When O_i point defect near the interface of a-SiO2 on a-InGaZnO4 (defect 4.7 Å deep in amorphous InGaZnO4 from interface 1, attached to 1 In, 1 O and 1 Zn when its charge is +2, to 1 Ga, 1 In and 1 Zn when it is -2) is calculated with TASK (remark: one site in one model; shallow levels aren't counted; its depth differs with its charge), the stable charge state at the VBM of amorphous InGaZnO4 is 1 e and the q(E_F = E_CBM), a-InGaZnO4 is -2 e.